MoO2Cl2 adsorbed on bare Si(100), with buckled dimers (p(2×2)), coverage 0.85 per nm², reacted: split into MoO2Cl (on Si) and Cl (on Si), 1 Mo-Cl bond opened by ωB97M-V//r2SCAN+rVV10 (remark: the same calculation in r2SCAN+rVV10 missed its lab check; other products may be lower) -> reactive adsorption energy from the gas (negative if exothermic) -4.86 eV
AlHMe2 adsorbed on amorphous SiO2 with 4.1 OH per nm², coverage 0.69 per nm², reacted: split into AlC2H6 (on O) and H (on Si), 1 Al-H bond opened by RPBE-D3//r2SCAN+rVV10 (remark: the same calculation in r2SCAN+rVV10 missed its lab check; one small patch, and a learned potential made the glass; counts from the monomer, though the vapour can be largely dimers; the surface is metastable, as it has a lower form; other products may be lower) -> reactive adsorption energy from the gas (negative if exothermic) -2.00 eV